{"compound": "β-Si3N4(0001) surface with 6.0 NH2 and 6.0 NH groups per nm²", "system": "surface N atom (bonded to H and Si, and to Ti of the adsorbate; accepting an H bond from N, donating an H bond to N; level with the adsorbate-free surface's top heavy atom) beside the adsorbed product of the step N-Ti(NMe2)3* + NH3 → N-Ti(NH2)(NMe2)2* + HNMe2 (earlier: Ti(NMe2)4 binds at N-H and loses NMe2 as HNMe2), coverage = 0.67/nm2", "method": "r2SCAN+rVV10", "remark": "the product may have lower forms", "N–H bond length [Å]": 1.02, "N–Si bond length [Å]": 1.72, "r(N_surf–Ti_ads) [Å]": 1.93, "d(H···A) of the H-bond accepted from N [Å]": 2.35, "hydrogen-bond distance from the donated H to the N acceptor [Å]": 2.04}
{"compound": "amorphous SiO2 with 4.1 OH groups/nm²", "system": "N atom (in a molecule with no bond to the surface; bonded to H and 2 Si; accepting an H bond from O, donating an H bond to O) of intact adsorbed SiMe3(NHSiMe3), coverage = 0.69/nm2", "method": "r2SCAN+rVV10", "remark": "one small patch, and a learned potential made the glass; the surface is metastable, as it has a lower form", "N–H bond length [Å]": 1.02, "N–Si bond length [Å]": 1.77, "d(H···A) of the H-bond accepted from O [Å]": 1.70, "hydrogen-bond distance from the donated H to the O acceptor [Å]": 2.21, "height along the surface normal, measured from the adsorbate-free slab's topmost heavy atom [Å]": 0.9}